Calculated properties

trigonal ordered In1.5Al1.5N2As (space group P3m1, no. 156)
functional: DFT (PBEsol)
density of states within about 0.4 eV of the Fermi energy: 0.150 states/eV per atom